Simulation summary

a (31-2)-oriented Pt3Co8 surface (C2/m) (outermost layer Pt3Co8, subsurface Pt3Co8) was studied in r²SCAN, where its surface formation energy equals 1.93 J m⁻².